r2SCAN+rVV10 gives an unsupported 6-cation-layer slab model of the rutile (P42/mnm) TiO$_{2}$ (100) surface (2×2 cell, with 5 HF taken up on each face per 54 Å² cell) (remark: not checked against measurements; these methods wrongly put other TiO2 phases below rutile) a formation energy from bulk rutile (P42/mnm) and free HF molecules at 0 K of -245.5 meV per cation.